First-principles data

| crystal | space group | case | measured | theory | remark | surface energy σ [J m-2] |
|---|---|---|---|---|---|---|
| rock-salt CaTe | Fm-3m | (001) surface, 18.9 Å film | - | PBEsol | - | 0.35 |
| HfO2 | P42/nmc | (100) surface, 7.1 Å film | - | PBE | doubtful: it includes the strain energy of another functional's geometry | 0.97 |
| VSnH | P-6m2 | (11-20) surface, 6.5 Å film | - | revPBE | doubtful: it includes the strain energy of another functional's geometry | 1.07 |
| ordered AlP0.75As0.25 | Cm, No. 8 | (010) slab, 7.8 Å film | - | rev-vdW-DF2 | doubtful: it includes the strain energy of another functional's geometry | 1.02 |
| CsLiS | P63/mmc, No. 194 | (11-20) slab, 8.5 Å film | - | PBE | doubtful: it includes the strain energy of another functional's geometry | 0.26 |
| PdSe | P63/mmc | (11-20) surface, 7.6 Å film | - | BLYP | doubtful: it includes the strain energy of another functional's geometry | 0.23 |
| C2MoSi | P3m1, No. 156 | (11-20) slab, 4.6 Å film | - | LDA | doubtful: it includes the strain energy of another functional's geometry | 2.26 |
| InN | F-43m | (110) surface, 10.6 Å film | - | revTPSS | doubtful: it includes the strain energy of another functional's geometry | 1.39 |
| NiPd | C2/m, No. 12 | (100) slab, 17.4 Å film | - | PBE | - | 1.53 |
| ordered Ga0.5Al0.5P | P-4m2, No. 115 | (100) slab, 9.7 Å film | - | PBE | - | 0.83 |
| CGe3Si2 | Imm2, No. 44 | (100) slab, 7.2 Å film | - | PBEsol | - | 0.99 |
| CoFe2 | Cmmm | (010) surface, 11.8 Å film | - | LDA | - | 2.91 |
| zinc-blende InP | F-43m | (110) surface, 12.6 Å film | surface energy 0.86 J/m² ((110) face, fracture surface energy) | CHGNet 0.3.0 (machine-learned potential) | - | 0.20 |
| O3-CrKS2 | - | (11-20) slab, 5.4 Å film | - | r2SCAN | - | 0.77 |
| zinc-blende BiGa | - | (110) slab, 11.2 Å film | - | PBE | doubtful: it includes the strain energy of another functional's geometry | 0.33 |
| CGe3Si6 | Cm, No. 8 | (010) slab, 3.8 Å film | - | PET-OMat-S (machine-learned potential) | - | 0.99 |